First-principles data

According to HSE06 on r²SCAN geometries, an In atom (neighbours O at 2.15, 2.17, 2.23 and 2.25 Å; nearest metal Ga at 2.96 Å; 3.87 Å from the defect) with the most spin in its sphere at an O vacancy holding one H (charge 0; as H on metal; the missing O was bonded to 2 In and 1 Ga; nearest metals Ga at 2.1 Å, Ga at 2.3 Å, In at 2.5 Å, In at 2.7 Å and In at 3.4 Å) in amorphous-phase InGaZnO4 (remark: a learned potential made the glass; it may ionize in a larger cell; this form is never the stable one in HSE06) has a net s spin on the atom (in its PAW sphere) of 0.255 electrons, a net p spin on the atom (in its PAW sphere) of 0.050 electrons and a net d spin on the atom (in its PAW sphere) of 0.001 electrons. According to LAK on r²SCAN geometries, an O atom (neighbours Zn at 1.89 Å (which has 3 O), Zn at 2.00 Å (4 O), Zn at 2.05 Å (5 O), Zn at 2.08 Å (5 O); 2.73 Å from the defect) at an O vacancy (charge +1; the missing O was bonded to 1 Ga and 3 Zn; nearest metals Zn at 1.6 Å, Zn at 1.9 Å, Zn at 2.2 Å, Ga at 3.2 Å and Zn at 3.2 Å) in amorphous oxide of Ga and Zn in the atomic ratio 1:2 (remark: a learned potential made the glass; this form is never the stable one in HSE06) has a net s spin on the atom (in its PAW sphere) of 0.007 electrons and a net p spin on the atom (in its PAW sphere) of 0.070 electrons. According to HSE06 on r²SCAN geometries, a Zn atom (neighbours O at 2.03, 2.05, 2.06 and 2.08 Å; H at 1.82 Å; nearest metal Zn at 2.97 Å; 1.82 Å from the defect) at interstitial H (charge 0; as H on metal; nearest metals Zn at 1.8 Å, Zn at 1.8 Å, Zn at 2.9 Å, Zn at 3.1 Å and In at 3.6 Å) in amorphous oxide of In and Zn in the atomic ratio 1:1 (remark: a learned potential made the glass; this form is never the stable one in HSE06) has a net s spin on the atom (in its PAW sphere) of -0.010 electrons, a net p spin on the atom (in its PAW sphere) of 0.008 electrons and a net d spin on the atom (in its PAW sphere) of 0.047 electrons. At the r²SCAN level, a Ga atom (neighbours O at 1.77, 1.87, 1.89 and 1.93 Å; nearest metal Ga at 2.79 Å; 2.26 Å from the defect) at an O vacancy (charge +1; the missing O was bonded to 2 Ga and 1 Zn; nearest metals Zn at 1.9 Å, Ga at 2.1 Å, Ga at 2.3 Å, Ga at 3.2 Å and Zn at 3.2 Å) in amorphous oxide of Ga and Zn in the atomic ratio 1:1 (remark: a learned potential made the glass; it may ionize in a larger cell; this form is never the stable one in HSE06) shows a net s spin on the atom (in its PAW sphere) of 0.005 electrons, a net p spin on the atom (in its PAW sphere) of 0.001 electrons and a net d spin on the atom (in its PAW sphere) of 0.003 electrons. According to r²SCAN, an In atom (neighbours O at 2.10, 2.16, 2.17, 2.18, 2.23 and 2.30 Å; nearest metal Zn at 3.11 Å; 3.36 Å from the defect) at interstitial H (charge 0; as H on metal; nearest metals Zn at 1.7 Å, In at 1.8 Å, Zn at 2.7 Å, Ga at 3.3 Å and In at 3.4 Å) in amorphous In-Ga-Zn oxide (In:Ga:Zn = 1:1:2) (remark: a learned potential made the glass; the structure isn't a minimum in HSE06; this form is never the stable one in HSE06) has a net s spin on the atom (in its PAW sphere) of -0.003 electrons, a net p spin on the atom (in its PAW sphere) of -0.003 electrons and a net d spin on the atom (in its PAW sphere) of 0.001 electrons. According to r²SCAN, an O atom (neighbours Ga at 1.89 Å (which has 4 O), Ga at 1.98 Å (4 O), In at 2.15 Å (5 O), In at 2.39 Å (6 O); 2.85 Å from the defect) at an O vacancy (charge +1; the missing O was bonded to 1 In, 2 Ga and 1 Zn; nearest metals Ga at 1.8 Å, In at 2.3 Å, Zn at 2.7 Å, Ga at 2.8 Å and Zn at 3.2 Å) in amorphous In-Ga-Zn oxide (In:Ga:Zn = 1:4:1) (remark: a learned potential made the glass; this form is never the stable one in HSE06) has a net s spin on the atom (in its PAW sphere) of 0.010 electrons and a net p spin on the atom (in its PAW sphere) of 0.064 electrons. According to LAK on r²SCAN geometries, an In atom (neighbours O at 2.05, 2.09, 2.21, 2.23 and 2.35 Å; nearest metal Ga at 2.97 Å; 5.24 Å from the defect) at an O vacancy holding one H (charge 0; as H on metal; the missing O was bonded to 1 In, 2 Ga and 1 Zn; nearest metals Ga at 1.7 Å, In at 1.8 Å, Ga at 2.1 Å, Zn at 2.6 Å and Zn at 3.6 Å) in amorphous indium gallium zinc oxide with an atomic ratio of In:Ga:Zn = 1:2:1 (remark: a learned potential made the glass; this form is never the stable one in HSE06) has a net s spin on the atom (in its PAW sphere) of 0.005 electrons, a net p spin on the atom (in its PAW sphere) of 0.003 electrons and a net d spin on the atom (in its PAW sphere) of 0.000 electrons. At the LAK on r²SCAN geometries level, a Zn atom (neighbours O at 1.90, 1.98, 1.99 and 2.09 Å; nearest metal Zn at 2.66 Å; 2.4 Å from the defect) at interstitial H (charge 0; as H on metal; nearest metals Zn at 1.7 Å, Zn at 1.8 Å, Zn at 2.4 Å, Zn at 2.7 Å and Zn at 3.4 Å) in amorphous oxide of Ga and Zn in the atomic ratio 1:5 (remark: a learned potential made the glass; the structure isn't a minimum in HSE06; this form is never the stable one in HSE06) shows a net s spin on the atom (in its PAW sphere) of -0.004 electrons, a net p spin on the atom (in its PAW sphere) of -0.005 electrons and a net d spin on the atom (in its PAW sphere) of 0.000 electrons. According to LAK on r²SCAN geometries, a Zn atom (neighbours O at 1.91, 2.00 and 2.04 Å; nearest metal In at 3.05 Å; 1.99 Å from the defect) at an O vacancy (charge +1; the missing O was bonded to 1 In and 2 Zn; nearest metals In at 2.0 Å, Zn at 2.0 Å, Zn at 2.5 Å, In at 3.4 Å and In at 3.4 Å) in amorphous indium gallium zinc oxide with an atomic ratio of In:Ga:Zn = 1:3:2 (remark: a learned potential made the glass; this form is never the stable one in HSE06) has a net s spin on the atom (in its PAW sphere) of 0.030 electrons, a net p spin on the atom (in its PAW sphere) of 0.030 electrons and a net d spin on the atom (in its PAW sphere) of 0.008 electrons.